{"compound": "Ca₁₀Al₆Si₁₃N₃₀", "space_group": "P1", "method": "r2SCAN meta-GGA", "mean Bader charge (Ca) [e]": 1.50, "mean Bader charge (Al) [e]": 2.49, "mean Bader charge (Si) [e]": 3.16, "mean Bader charge (N) [e]": -2.37}
{"compound": "YSc₂Rh", "space_group": "Immm", "method": "r2SCAN meta-GGA", "unscreened plasma energy of free electrons [eV]": 3.96, "least unscreened plasma energy over polarisations [eV]": 3.47, "lowest plasmon [eV]": 12.37, "plasmonic quality −ε1/ε2 at 633 nm": 0.15, "sunlight absorbed by an opaque piece [%]": 44, "daylight through a 10 nm film [%]": 32}